Simulation summary

| compound | space group | system | functional | remark | base-10 logarithm of the solid solubility of argon at 100 °C in atoms per matrix atom | base-10 logarithm of the solid solubility of argon at 400 °C in atoms per matrix atom | base-10 logarithm of the solid solubility of argon at 800 °C in atoms per matrix atom |
|---|---|---|---|---|---|---|---|
| Co | Fm-3m | Ar–vacancy complex, FM host, equilibrated vacancies, Ar pressure 1 bar, solid solution only | PBEsol on rescaled RPBE geometries | not checked against measurements | -107.2 | -62.1 | -41.2 |